Simulation summary

* AlN, sheet: HSE06@PBE ionization potential 6.22 eV
* trigonal Ti$_3$Co$_3$Ge$_2$Si (P3, no. 143), As incorporated on the Ge sublattice (next to 3 Co and 6 Ti), 1 in 6: MACE-MPA-0 (machine-learned potential) substitution energy -0.53 eV
* (0001)-oriented corundum-type In$_2$O$_3$ surface, 12.1 Å film: DFT-PBEsol ionization potential 6.39 eV [observed: In2O3 (Ia-3): ionisation energy = 8.15 eV]
* orthorhombic TiPtCuAl$_3$ (Amm2, no. 38), Zn incorporated on the Cu sublattice, 16.7% Zn: DFT-PBEsol lattice constant a 3.890 Å, lattice constant b 3.688 Å, lattice constant c 12.06 Å, mean distance from the doped site to its 12 nearest neighbours 2.749 Å, change in volume per atom 0.472 %
* monoclinic InGa$_3$Se$_4$ (Pm, no. 6): HSE06+D3(BJ) (remark: doubtful: it includes the strain energy of another functional's geometry) energy of mixing from InSe and GaSe in the R3m structure 15.66 meV/atom
* (111)-oriented cubic PdSe$_2$ surface, 7.3 Å film: DFT (r2SCAN) density of states within about 0.2 eV of the Fermi level 0.653 states/eV per atom
* trigonal YScAlN$_3$ (P3m1, no. 156), neutral N monovacancy (next to 3 Sc and 3 Y), 24-atom cell: DFT-PBE mean outward shift of the defect site's first shell of neighbours 0.049 Å, largest shift of a host atom 0.066 Å
* CsCl-type RbBr (Pm-3m), (110) surface, 11.5 Å film: PET-OMat-S+D3(BJ) (machine-learned potential) surface energy 0.26 J/m²
* (100)-oriented ε-Ag$_3$Sn surface (Pmmn, no. 59), 4.9 Å film: PBE+D3(BJ) work function 4.38 eV
* In$_2$SeS, Sb incorporated on the Se sublattice in a sheet, 1 in 8: DFT (r2SCAN) net spin moment of the cell 1 μB, largest spin moment on one atom 0.201 μB
* Cd2SSe (P4/mmm), (110) surface, 13.8 Å film: DFT-PBEsol mean distance to the nearest neighbour 2.702 Å, distance between the film's outermost nuclei 11.44 Å, shortest distance between two atoms 2.594 Å
* (001)-oriented cubic Hg surface (Im-3m, no. 229), 5.7 Å film: r2SCAN+D3(BJ) ionization potential 5.53 eV